[DFT (r2SCAN)] GeTe (R3m), polar rhombohedral structure, in biaxial tension in (11-20), equal strains in the plane, free along its normal (remark: not checked against measurements; in r2SCAN an instability sets in before the peak): first-peak true stress of the perfect crystal in biaxial tension = 3.60 GPa, biaxial engineering strain at peak stress = 12 %, ideal-strength-to-biaxial-modulus ratio = 0.051
[DFT (r2SCAN)] ruthenium monosilicide (No. 221), isotropic in-plane tensile strain, (111) orientation, out-of-plane lattice spacing optimized (remark: not checked against measurements; in r2SCAN an instability sets in before the peak): first-peak true stress of the perfect crystal in biaxial tension = 36.2 GPa, biaxial engineering strain at peak stress = 20 %, ideal-strength-to-biaxial-modulus ratio = 0.109
[DFT (PBEsol)] WC (P-6m2), WC-type structure, in biaxial tension in (0001), equal strains in the plane, free along its normal (remark: not checked against measurements; in r2SCAN an instability sets in before the peak): first-peak true stress of the perfect crystal in biaxial tension = 72.3 GPa, biaxial engineering strain at peak stress = 18 %